Computed values

When monoclinic Nb₂Sn₂S₅ClSe₂ (Cm) (distant dopant pair) is calculated with PBE+D3(BJ), the electronic DOS in a window of about ±0.4 eV centered on the Fermi energy is 0.411 states/eV per atom.
We ran PBE on trigonal ScInGa₂Se₆ (P3̄m1) and found that its electronic DOS in a window of about ±0.4 eV centered on the Fermi energy is 0.343 states/eV per atom.
When neutral interstitial H in rhombohedral TaCu (R3̄m) (32-atom supercell) is calculated with PBEsol, the electronic DOS in a window of about ±0.4 eV centered on the Fermi energy is 0.716 states/eV per atom.
When trigonal KNaPb₇ (P3m1) is calculated with PBEsol, the electronic DOS in a window of about ±0.4 eV centered on the Fermi energy is 0.525 states/eV per atom.
We ran r²SCAN+rVV10 on triclinic TiVMo₂O₈ (P1̄) and found that its electronic DOS in a window of about ±0.4 eV centered on the Fermi energy is 0.367 states/eV per atom, its spin polarization near the Fermi level is 42.15 % and its largest on-site spin moment is 1.196 μB.
When Ga replacing Sb in rhombohedral Mg₄InSb (R3̄m) (1/4 substitution) is calculated with LDA, the electronic DOS in a window of about ±0.4 eV centered on the Fermi energy is 0.217 states/eV per atom.
We ran LDA on B replacing C in rhombohedral Mo₃CP₂ (R32) (1/4 substitution) and found that its electronic DOS in a window of about ±0.4 eV centered on the Fermi energy is 0.416 states/eV per atom.
When a neutral N vacancy in delta′-Ti2N (I41/amd) (30-atom cell) is calculated with LDA, the electronic DOS in a window of about ±0.4 eV centered on the Fermi energy is 0.617 states/eV per atom.
We ran AM05 on a neutral Ta vacancy in TaNb2N3 (P-6m2) (24-atom cell) and found that its electronic DOS in a window of about ±0.4 eV centered on the Fermi energy is 0.268 states/eV per atom.
We ran PBE on tetragonal Li₂Fe₂PAs (P4mm) and found that its electronic DOS in a window of about ±0.4 eV centered on the Fermi energy is 0.534 states/eV per atom.
When a neutral Th vacancy in hexagonal ThCu₂H₂ (P6/mmm) (30-atom supercell) is calculated with r2SCAN, the electronic DOS in a window of about ±0.4 eV centered on the Fermi energy is 0.374 states/eV per atom.
When trigonal Sn₂SiGe₃ (P3m1) is calculated with r2SCAN, the electronic DOS in a window of about ±0.4 eV centered on the Fermi energy is 0.061 states/eV per atom.
When a neutral Ti vacancy in cubic Ti₄Co₇Ge₆ (Im3̄m) (34-atom supercell) is calculated with LDA, the electronic DOS in a window of about ±0.4 eV centered on the Fermi energy is 0.653 states/eV per atom.
When As substituting for Si (site 5 of 7) in Ta2W2GeSi7 (Cm) (14.3% As) is calculated with r2SCAN, the electronic DOS in a window of about ±0.4 eV centered on the Fermi energy is 0.245 states/eV per atom.
We ran LDA (VWN) on trigonal TaTi₃N₄ (P3̄m1) and found that its electronic DOS in a window of about ±0.4 eV centered on the Fermi energy is 0.615 states/eV per atom.
We ran PBE on cubic Cu₇Ni₅Al₄ (P4̄3m) and found that its electronic DOS in a window of about ±0.4 eV centered on the Fermi energy is 0.443 states/eV per atom and its mixing energy relative to Cu₃Al and Ni₃Al in the Fm3̄m structure is -37.88 meV atom⁻¹.
We ran PBEsol on a neutral C interstitial in V6O7F5 (Amm2) (36-atom cell) and found that its electronic DOS in a window of about ±0.4 eV centered on the Fermi energy is 0.502 states/eV per atom, its spin polarization near the Fermi level is 89.60 %, its net magnetic moment of the simulation cell (spin only) is 20 μB and its largest on-site spin moment is 1.564 μB.
When Sb replacing Te in trigonal MoReS₃Te (P3m1) (1/4 substitution) is calculated with PBE+D3(BJ), the electronic DOS in a window of about ±0.4 eV centered on the Fermi energy is 0.275 states/eV per atom.
We ran LDA on O replacing B in AlB2-type VB₂ (1/16 substitution) and found that its electronic DOS in a window of about ±0.4 eV centered on the Fermi energy is 0.408 states/eV per atom.
When a neutral As vacancy in trigonal SrMn₂As₂ (P3̄m1) (30-atom supercell, -1.6% in-plane biaxial strain, (0001)-oriented in the ordered crystal's frame) is calculated with LDA (remark: doubtful), the electronic DOS in a window of about ±0.4 eV centered on the Fermi energy is 0.522 states/eV per atom.
We ran WC on Zr replacing Ta in monoclinic TaNbW₂ (P2/m) (12.5% Zr doping) and found that its electronic DOS in a window of about ±0.4 eV centered on the Fermi energy is 0.694 states/eV per atom.
We ran PBEsol on substitutional Fe in cubic Ni (Fm3̄m) (1/27 substitution) and found that its electronic DOS in a window of about ±0.4 eV centered on the Fermi energy is 1.387 states/eV per atom, its spin polarization near the Fermi level is -64.35 % and its largest on-site spin moment is 2.738 μB.
When BaFe2Al9 (P6/mmm) is calculated with revTPSS, the electronic DOS in a window of about ±0.4 eV centered on the Fermi energy is 0.593 states/eV per atom.
We ran PW91 on a neutral Hf vacancy (site 2 of 2) in monoclinic Hf₂ZrTiN₄ (P2/m) (32-atom supercell) and found that its electronic DOS in a window of about ±0.4 eV centered on the Fermi energy is 0.327 states/eV per atom.